First-principles data

compound  case  method  remark  result
amorphous InGaZnO₄ generated with a cooling rate of 270 K/ps  O atom (bonded to 1 In, 1 Ga and 1 Zn; 2.80 Å from the defect) at an O vacancy holding two H (charge +2; as one H on metal and a hydroxyl; the missing O was bonded to 2 Ga and 1 Zn; nearest metals Ga at 1.8 Å, Zn at 1.9 Å, Ga at 2.4 Å, In at 2.8 Å and Zn at 3.6 Å)  HSE06 on r2SCAN geometries  such values missed their lab check; a learned potential made the glass; includes a lasting rearrangement of the glass  ¹⁷O quadrupole coupling C_Q (eQV_zz/h) 5.23 MHz
amorphous Ga2O3  O atom (bonded to 3 Ga at 1.85 to 1.89 Å), defect-free, quenched sample 4  r2SCAN with semicore states  such values missed their lab check; a learned potential made the glass  ¹⁷O quadrupole coupling C_Q (eQV_zz/h) 5.52 MHz
a-InGaZnO (In:Ga:Zn = 1:3:6)  O atom (bonded to 4 Zn at 1.92 to 2.02 Å), defect-free, melt-quenched sample 2  DFT-r2SCAN  such values missed their lab check; a learned potential made the glass  ¹⁷O quadrupole coupling C_Q (eQV_zz/h) 0.72 MHz; quadrupolar asymmetry parameter η_Q 0.70
non-crystalline Ga-Zn oxide of metal composition Ga:Zn = 5:1  O atom (bonded to 2 Ga and 1 Zn; 3.08 Å from the defect) at an O vacancy (charge +2; the missing O was bonded to 2 Ga and 2 Zn; nearest metals Ga at 2.2 Å, Ga at 2.4 Å, Zn at 2.5 Å, Zn at 2.7 Å and Ga at 3.0 Å)  DFT-r2SCAN  such values missed their lab check; a learned potential made the glass; includes a lasting rearrangement of the glass  ¹⁷O quadrupole coupling C_Q (eQV_zz/h) 5.52 MHz; quadrupolar asymmetry parameter η_Q 0.24
amorphous In-Ga-Zn oxide (In:Ga:Zn = 1:1:2)  O atom (bonded to 1 In and 3 Zn; 3.02 Å from the defect) at an O vacancy holding one H (charge +1; as H on metal; the missing O was bonded to 2 In and 2 Zn; nearest metals Zn at 1.9 Å, In at 2.1 Å, In at 2.5 Å, Zn at 3.0 Å and Ga at 3.4 Å)  LAK on r2SCAN geometries  such values missed their lab check; a learned potential made the glass; the sign means little, as η is near 1  ¹⁷O quadrupole coupling C_Q (eQV_zz/h) 1.10 MHz
a-InGaZnO (In:Ga:Zn = 2:1:1)  O atom (bonded to 3 In and 1 Zn at 2.03 to 2.38 Å), defect-free, melt-quenched sample 2  r2SCAN with semicore states  such values missed their lab check; a learned potential made the glass  ¹⁷O quadrupole coupling C_Q (eQV_zz/h) 1.93 MHz
non-crystalline In-Zn oxide of metal composition In:Zn = 2:1  O atom (bonded to 2 In and 2 Zn; 3.39 Å from the defect) at an O vacancy (charge 0; the missing O was bonded to 3 In; nearest metals In at 1.4 Å, In at 2.1 Å, In at 2.4 Å, In at 3.3 Å and In at 3.3 Å)  DFT-r2SCAN  such values missed their lab check; a learned potential made the glass  ¹⁷O quadrupole coupling C_Q (eQV_zz/h) 2.56 MHz; quadrupolar asymmetry parameter η_Q 0.69
a-InGaZnO (In:Ga:Zn = 2:1:2)  O atom (bonded to 3 In and 1 Zn; 3.09 Å from the defect) at an O vacancy (charge +2; the missing O was bonded to 3 In; nearest metals In at 2.5 Å, In at 2.5 Å, In at 2.5 Å, In at 3.3 Å and Zn at 3.4 Å)  LAK on r2SCAN geometries  such values missed their lab check; a learned potential made the glass; includes a lasting rearrangement of the glass  ¹⁷O quadrupole coupling C_Q (eQV_zz/h) 1.80 MHz
a-InGaZnO (In:Ga:Zn = 3:1:1)  O atom (bonded to 2 In and 1 Ga; 2.41 Å from the defect) at interstitial H (charge -1; as a hydroxyl; nearest metals Ga at 2.3 Å, In at 2.5 Å, In at 2.5 Å, In at 2.8 Å and Ga at 2.9 Å)  HSE06 on r2SCAN geometries  such values missed their lab check; a learned potential made the glass; it may ionize in a larger cell; metals trap two of the electrons, and in HSE06 such forms are almost never as stable as charge +1; includes a lasting rearrangement of the glass; the sign means little, as η is near 1  ¹⁷O quadrupole coupling C_Q (eQV_zz/h) -5.21 MHz
a-InGaZnO (In:Ga:Zn = 2:2:1)  O atom (bonded to 1 In, 1 Ga and 2 Zn at 1.84 to 2.27 Å), defect-free, melt-quenched sample 4  r2SCAN with semicore states  such values missed their lab check; a learned potential made the glass  ¹⁷O quadrupole coupling C_Q (eQV_zz/h) 2.10 MHz
In₂O₃ in the amorphous phase  O atom (bonded to 4 In at 2.11 to 2.30 Å) (the lower in coupling of 2 such), defect-free, melt-quenched sample 3  LAK on r2SCAN geometries  such values missed their lab check; a learned potential made the glass  ¹⁷O quadrupole coupling C_Q (eQV_zz/h) 1.99 MHz
amorphous Ga-Zn oxide (Ga:Zn = 1:2)  O atom (bonded to 3 Zn; 2.76 Å from the defect) at an O vacancy holding two H (charge 0; as two H on metals; the missing O was bonded to 1 Ga and 3 Zn; nearest metals Zn at 1.6 Å, Ga at 1.9 Å, Zn at 1.9 Å, Zn at 3.0 Å and Zn at 3.2 Å)  HSE06 on r2SCAN geometries  such values missed their lab check; a learned potential made the glass  ¹⁷O quadrupole coupling C_Q (eQV_zz/h) 5.00 MHz
amorphous In-Zn oxide (In:Zn = 1:1)  O atom (bonded to 1 In and 3 Zn; 3.05 Å from the defect) at an O vacancy holding one H (charge +1; as H on metal; the missing O was bonded to 1 In and 3 Zn; nearest metals Zn at 1.7 Å, In at 2.2 Å, Zn at 2.4 Å, Zn at 2.5 Å and In at 3.3 Å)  HSE06 on r2SCAN geometries  such values missed their lab check; a learned potential made the glass  ¹⁷O quadrupole coupling C_Q (eQV_zz/h) -2.42 MHz
amorphous In-Ga-Zn oxide (In:Ga:Zn = 4:2:3)  O atom (bonded to 1 In, 1 Ga and 1 Zn at 1.83 to 2.21 Å) (the lower in coupling of 2 such), defect-free, quenched sample 3  HSE06 on r2SCAN geometries  such values missed their lab check; a learned potential made the glass  ¹⁷O quadrupole coupling C_Q (eQV_zz/h) 2.51 MHz
amorphous In-Zn oxide (In:Zn = 5:1)  O atom (bonded to 2 In and 2 Zn; 2.74 Å from the defect) at an O vacancy (charge +2; the missing O was bonded to 4 In and 1 Zn; nearest metals Zn at 2.2 Å, In at 2.5 Å, In at 2.6 Å, In at 2.7 Å and In at 2.8 Å)  LAK on r2SCAN geometries  such values missed their lab check; a learned potential made the glass  ¹⁷O quadrupole coupling C_Q (eQV_zz/h) -2.57 MHz
a-InGaZnO (In:Ga:Zn = 1:2:1)  O atom (bonded to 4 Zn; 3.66 Å from the defect) at an O vacancy holding one H (charge -1; as H on metal; the missing O was bonded to 3 Ga; nearest metals In at 1.6 Å, Zn at 1.7 Å, In at 2.6 Å, Ga at 2.7 Å and Zn at 3.9 Å)  LAK on r2SCAN geometries  such values missed their lab check; a learned potential made the glass; metals trap two of the electrons, and in HSE06 such forms are almost never as stable as charge +1  ¹⁷O quadrupole coupling C_Q (eQV_zz/h) -2.24 MHz